DFT results

PuSn2Sb (P4/mmm), 119Sn Mössbauer spectrum by r²SCAN+rVV10 -> isomer shift against CaSnO3 or SnO2 (Sn) 2.44 mm/s
PbS (P63mc) by HSE06 -> theoretical least direct gap 1.07 eV, theoretical band gap with spin-orbit coupling 0.42 eV, theoretical least direct gap with spin-orbit coupling 0.58 eV [experiment: PbS (galena, Fm-3m): band gap 0.4 eV; PbS (rocksalt, Fm-3m): smallest direct gap 0.41 eV (300 K)]